Formula; Symmetry; Method; Result; experiment
RuOs₂P₁₂; P1̄; PET-OMAD-S (machine-learned potential); "VRH shear modulus G 97.42 GPa; Hill-averaged Young's modulus 242.2 GPa; highest Gamma-point phonon wavenumber of the calculated cell 522.8 cm^-1; mixing energy relative to OsP₄ and RuP₄ in the P1̄ structure 0.167 meV/atom; Poisson's ratio (Voigt–Reuss–Hill average) 0.243; longitudinal wave speed cL in a polycrystal 6.840 km s⁻¹"; -
K₃TiCl₆; R3̄; PBEsol; "VRH shear modulus G 5.87 GPa; Hill-averaged Young's modulus 15.85 GPa; elastic modulus C11 31.40 GPa; elastic modulus C12 15.84 GPa; elastic modulus C13 10.97 GPa; elastic modulus C33 22.68 GPa"; -
Ca₃Zn₃Cd; Imm2; PET-MAD-S 1.6 (machine-learned potential); "VRH shear modulus G 16.99 GPa; Hill-averaged Young's modulus 43.92 GPa; highest Gamma-point phonon wavenumber of the calculated cell 188.1 cm^-1; mixing energy relative to Ca₃Zn₄ and Ca₃Cd₄ in the Immm structure 20.34 meV/atom; Poisson's ratio (Voigt–Reuss–Hill average) 0.293; longitudinal wave speed cL in a polycrystal 3.776 km s⁻¹"; -
Cr2Co2Ni3Pt; Fmmm; PET-OMat-S (machine-learned potential); "VRH shear modulus G 111.2 GPa; Hill-averaged Young's modulus 274.2 GPa; highest Gamma-point phonon wavenumber of the calculated cell 289.6 cm^-1; mixing energy relative to CrCoPt₂ and CrCoNi₂ in the P4/mmm structure 8.185 meV/atom; Poisson's ratio (Voigt–Reuss–Hill average) 0.232; longitudinal wave speed cL in a polycrystal 5.519 km s⁻¹"; -
MgCu₂SiS₂TeSe; Cm; r2SCAN; "VRH shear modulus G 27.72 GPa; Hill-averaged Young's modulus 73.04 GPa; mixing energy relative to MgCu₂SiS₂Se₂ and MgCu₂SiS₂Te₂ in the Fmm2 structure 3.522 meV/atom; Poisson's ratio (Voigt–Reuss–Hill average) 0.318; longitudinal wave speed cL in a polycrystal 4.873 km s⁻¹; polycrystalline transverse sound velocity 2.520 km s⁻¹"; -
magnesium metagermanate; Cm; MACE-MPA-0 (machine-learned potential); "VRH shear modulus G 51.57 GPa; Hill-averaged Young's modulus 133.5 GPa; highest Gamma-point phonon wavenumber of the calculated cell 765.2 cm^-1; Poisson's ratio (Voigt–Reuss–Hill average) 0.294; longitudinal wave speed cL in a polycrystal 6.434 km s⁻¹; polycrystalline transverse sound velocity 3.473 km s⁻¹"; MgGeO3 (ilmenite structure, R-3): longitudinal speed of sound 7.97 km/s (polycrystal), transverse speed of sound 4.21 km/s (polycrystal)
Y₃InIr₄O₁₄; R3̄m; r2SCAN; "VRH shear modulus G 93.68 GPa; Hill-averaged Young's modulus 245.8 GPa; highest Gamma-point phonon wavenumber of the calculated cell 725.2 cm^-1; mixing energy relative to Y₂Ir₂O₇ and In₂Ir₂O₇ in the Fd3̄m structure -4.863 meV/atom; Poisson's ratio (Voigt–Reuss–Hill average) 0.312; longitudinal wave speed cL in a polycrystal 6.234 km s⁻¹"; -
ZrPtSi; P-62m; PBEsol; "VRH shear modulus G 91.79 GPa; Hill-averaged Young's modulus 238.3 GPa; elastic modulus C11 310.4 GPa; elastic modulus C12 142.2 GPa; elastic modulus C13 142.4 GPa; elastic modulus C33 296.9 GPa"; -